Simulation summary

In5Al2Sb7 [P1], neutral vacant indium site (site 3 of 3), vs. pure elements, 42 atoms/cell
functional: r²SCAN
remark: doubtful
defect formation energy: 2.92 eV

Sc2ZrNiCu2Al3 [Amm2], neutral carbon at an interstitial site, vs. pure elements, 36 atoms/cell
functional: HSE06
remark: doubtful: it includes the strain energy of another functional's geometry
defect formation energy: 0.19 eV

Pd7In3 [C2/m], neutral Pd vacancy (site 1 of 4), 30-atom cell, Pd-rich
functional: PBEsol
remark: doubtful: it relaxed to a cell whose proportions differ from the given one's by over 8%
defect formation energy: 1.35 eV

ordered Ga0.8Al0.2As0.4Sb0.6 [Cm], neutral vacant gallium site (next to 1 As and 3 Sb), vs. pure elements, 30 atoms/cell
functional: PBEsol
defect formation energy: 2.14 eV

CuS2 [R-3m], neutral copper on the sulfur site, Cu-rich limit, 24-atom supercell
functional: r2SCAN+D3(BJ)
defect formation energy: 0.83 eV

ordered W0.1875Mo0.8125 [Amm2], neutral vacant molybdenum site (site 2 of 7), Mo-rich limit, 32-atom supercell
functional: LDA
remark: doubtful: it includes the strain energy of another functional's geometry
defect formation energy: 3.41 eV

SrTiPt2Al [I-4m2], neutral Sr vacancy, 25-atom cell, from the pure elements
functional: PET-OMAD-S (machine-learned potential)
defect formation energy: 3.01 eV

Y3RuO6 [R-3], neutral vacant ruthenium site (site 2 of 2), vs. pure elements, 40 atoms/cell
functional: PBEsol
defect formation energy: 4.28 eV